{"compound": "hydroxylated m-HfO2(-111) with terminal and bridging OH coverages of 2.3 and 2.3 nm⁻²", "system": "surface O atom (bonded to 2 Hf, and to Hf of the adsorbate; 0.6 Å below the adsorbate-free surface's top heavy atom) beside the adsorbed product of the step O-H* + HfI4 → O-HfI3* + HI, surface concentration Γ = 0.76 nm⁻²", "method": "r2SCAN+rVV10", "remark": "the product may have lower forms", "distance from O to its nearest bonded Hf neighbour [Å]": 2.15, "O-Hf bond length (max) [Å]": 2.16, "distance from surface O to the bonded Hf atom of the adsorbate [Å]": 1.98}